Simulation summary

When V6Mo2Mn (C2/m, #12) is calculated with GGA-PBEsol, the electronic DOS in a window of about ±0.2 eV centered on the Fermi energy is 0.963 states/eV per atom. We ran GGA-PBEsol on a (10-11) slab of TmH3 (P63/mmc, #194) (d_slab = 8.3 Å) and found that its electronic DOS in a window of about ±0.2 eV centered on the Fermi energy is 1.819 states/eV per atom, its spin polarization ratio near the Fermi energy is -93.32 % and its maximum site-projected spin moment is 1.555 μ_B. When NdAl2Ge2 (P-3m1, #164) is calculated with GGA-PBEsol (remark: doubtful), the electronic DOS in a window of about ±0.2 eV centered on the Fermi energy is 1.444 states/eV per atom. We ran HSE03 on a (1 0 0) slab of IrCu (C2/m, #12) (d_slab = 10.7 Å) and found that its electronic DOS in a window of about ±0.2 eV centered on the Fermi energy is 0.924 states/eV per atom. When a (1 1 0) slab of Sc8PdCu2 (C2/m, #12) (d_slab = 4.5 Å) is calculated with r²SCAN, the electronic DOS in a window of about ±0.2 eV centered on the Fermi energy is 1.507 states/eV per atom. We ran HSE06 on SrRhAuGa2 (P4/nmm, #129) and found that its electronic DOS in a window of about ±0.2 eV centered on the Fermi energy is 0.374 states/eV per atom. When the (001) surface of BaSrGe3 (Cmcm) (10.5 Å film) is calculated with GGA-PBEsol, the electronic DOS in a window of about ±0.2 eV centered on the Fermi energy is 0.445 states/eV per atom. When a film, in (101) orientation, of Mg2Pt4Pd2B (~9 Å thick ({111} of the parent cubic lattice)) is calculated with GGA-PBEsol (remark: doubtful), the electronic DOS in a window of about ±0.2 eV centered on the Fermi energy is 0.605 states/eV per atom. When Cu3InSe4 (I-42m) is calculated with HSE06, the electronic DOS in a window of about ±0.2 eV centered on the Fermi energy is 0.532 states/eV per atom. We ran HSE06 on Ti4Mo (I4/m, #87) and found that its electronic DOS in a window of about ±0.2 eV centered on the Fermi energy is 1.121 states/eV per atom. When IrCu3 (P4/nmm, #129) is calculated with SG4, the electronic DOS in a window of about ±0.2 eV centered on the Fermi energy is 0.437 states/eV per atom. We ran r2SCAN+D3(BJ)-ATM on V5Si (Cmmm, #65) and found that its electronic DOS in a window of about ±0.2 eV centered on the Fermi energy is 0.833 states/eV per atom. We ran GGA-PBEsol on the (100) surface of CoPd2 (C2/m) (14.5 Å film) and found that its electronic DOS in a window of about ±0.2 eV centered on the Fermi energy is 0.991 states/eV per atom, its spin polarization ratio near the Fermi energy is -69.06 % and its maximum site-projected spin moment is 2.107 μ_B. We ran vdW-DF-cx on a (1 0 0) slab of RuSn2 (I4/mcm, #140) (d_slab = 15.9 Å) and found that its electronic DOS in a window of about ±0.2 eV centered on the Fermi energy is 0.723 states/eV per atom. When a (110) film of YScCu (about 12 Å thick (on the ordered crystal's own axes), with Pd for the outermost Cu) is calculated with BLYP, the electronic DOS in a window of about ±0.2 eV centered on the Fermi energy is 1.273 states/eV per atom and the maximum site-projected spin moment is 0.001 μ_B. We ran rev-vdW-DF2 on a film, in (110) orientation, of Pt2Ag3 (~9 Å thick ({210} of the parent cubic lattice)) and found that its electronic DOS in a window of about ±0.2 eV centered on the Fermi energy is 0.588 states/eV per atom. We ran LDA on Hf2Zn2Ga (P4/mbm, #127) and found that its electronic DOS in a window of about ±0.2 eV centered on the Fermi energy is 0.465 states/eV per atom. We ran r2SCAN+D3(BJ)-ATM+SOC on a (0 1 0) slab of Ta2Au (Fmmm, #69) (d_slab = 10.6 Å) and found that its electronic DOS in a window of about ±0.2 eV centered on the Fermi energy is 0.808 states/eV per atom. We ran HSE06 on the (110) surface of WIr2In (P4/mmm) (16.1 Å film) and found that its electronic DOS in a window of about ±0.2 eV centered on the Fermi energy is 0.381 states/eV per atom. We ran TM on a (1 0 0) slab of Ir2Si (Pnma, #62) (d_slab = 13.1 Å) and found that its electronic DOS in a window of about ±0.2 eV centered on the Fermi energy is 0.603 states/eV per atom. When a (110) film of CaCuBi (about 9 Å thick, with Ba for the outermost Ca) is calculated with MS0, the electronic DOS in a window of about ±0.2 eV centered on the Fermi energy is 0.194 states/eV per atom. When HfNb2Sn (P21/m) is calculated with HSE12s, the electronic DOS in a window of about ±0.2 eV centered on the Fermi energy is 0.644 states/eV per atom. When a film, in (110) orientation, of Ti2TaBi (about 12 Å thick, with antimony in place of the outermost bismuth) is calculated with HSE06, the electronic DOS in a window of about ±0.2 eV centered on the Fermi energy is 0.530 states/eV per atom. We ran HSE06 on a (10-10) slab of Ti2Ni3Cu3 (R32, #155) (d_slab = 7.8 Å) and found that its electronic DOS in a window of about ±0.2 eV centered on the Fermi energy is 0.413 states/eV per atom.